First-principles data

crystal & system & functional & remark & result \\
\hline
β-Si3N4(0001) with 6.0 OH and 6.0 NH per nm², carrying the product of O-H* + MoCl5 → O-MoCl4* + HCl & H2 adsorbed, 1.50 nm² cell, gas at 10 Pa & transition-state theory on optB88-vdW//r2SCAN+rVV10 & not checked against measurements; the precursor's own reaction is doubtful; the slab has a lower form & log10 of the fractional coverage of physisorbed or chemisorbed intact molecules in equilibrium with the gas at 250 °C, not counting reactions -6.9 \\
SiOCH, modeled as methylated amorphous SiO2 with 2.8 Si-CH3 and 1.4 OH per nm² & MoCl5 adsorbed on a full inhibitor layer of (dimethylamino)trimethylsilane (bound by SiMe3(NMe2) + H* → SiC3H9* + C2H7N; 0.7 per nm²), 1.45 nm² cell, gas at 10 Pa & transition-state theory on r2SCAN+rVV10 & not checked against measurements; one patch of a glass that a learned potential made; the slab may have a lower form; with estimated vibrations & log10 of the fractional coverage of physisorbed or chemisorbed intact molecules in equilibrium with the gas at 400 °C, not counting reactions -9.4 \\
clean W(110) surface & tricarbonyl(trimethylenemethane)ruthenium adsorbed on a full inhibitor layer of (dimethylamino)trimethylsilane (bound by SiMe3(NMe2) → SiC5H14N* + ½ H2; 2.0 per nm²), 1.48 nm² cell, gas at 10 Pa & transition-state theory on r2SCAN+rVV10 & not checked against measurements; it binds more strongly between the inhibitors; with estimated vibrations & log10 of the fractional coverage of physisorbed or chemisorbed intact molecules in equilibrium with the gas at 250 °C, not counting reactions -10.7 \\
clean TiN(100) & (1-ethyl-1,4-cyclohexadiene)(ethylbenzene)ruthenium adsorbed, 1.16 nm² cell, gas at 10 Pa & transition-state theory on optB88-vdW//r2SCAN+rVV10 & not checked against measurements; a lower, reacted state exists; crowded by its periodic images & log10 of the fractional coverage of physisorbed or chemisorbed intact molecules in equilibrium with the gas at 250 °C, not counting reactions -2.1 \\
clean Ru(0001) surface & HfCl4 adsorbed on a full inhibitor layer of hexanethiol (bound by HexSH → C6H13S* + ½ H2; 5.7 per nm²), less one molecule per cell,, 1.57 nm² cell, gas at 10 Pa & transition-state theory on optB88-vdW//r2SCAN+rVV10 & not checked against measurements; with estimated vibrations & log10 of the fractional coverage of physisorbed or chemisorbed intact molecules in equilibrium with the gas at 250 °C, not counting reactions -6.9 \\
clean Cu(111) surface & RuO4 adsorbed on a full inhibitor layer of butanethiol (bound by BuSH → C4H9S* + ½ H2; 6.1 per nm²), 1.48 nm² cell, gas at 10 Pa & transition-state theory on rev-vdW-DF2//r2SCAN+rVV10 & not checked against measurements; the adsorbed precursor is ionized, so this holds only at about one per cell; with estimated vibrations & log10 of the fractional coverage of physisorbed or chemisorbed intact molecules in equilibrium with the gas at 250 °C, not counting reactions -4.5 \\
amorphous Al2O3 surface bearing 7.2 OH groups per nm² & MoOF4 adsorbed on a full inhibitor layer of aniline (bound by aniline + OH* → C6H6N* + H2O; 4.5 per nm²), less one molecule per cell,, 1.11 nm² cell, gas at 10 Pa & transition-state theory on optB88-vdW//r2SCAN+rVV10 & not checked against measurements; one patch of a glass that a learned potential made; the adsorbed precursor has a lower state, perhaps behind a barrier; the slab has a lower form; with estimated vibrations & log10 of the fractional coverage of physisorbed or chemisorbed intact molecules in equilibrium with the gas at 400 °C, not counting reactions -5.4 \\